With r2SCAN+rVV10, we obtain for the band of the Si-O stretch of OH bonded to Hf and Si (mixed with the motion of the slab's own bonds; one mode per cell) at the reacting site before the step O-HfCl3* + N2H4 → O-HfCl2(NHNH2)* + HCl (earlier: HfCl4 binds at O-H and loses Cl as HCl) on (101) surface of α-cristobalite SiO<sub>2</sub> with 4.9 Q³ silanols/nm² (simulation cell of 1.6 nm²) a mean length of the stretching bonds of 1.675 Å and a Cartesian force constant between the bond's two atoms (along the bond) of 18.7 eV/Å².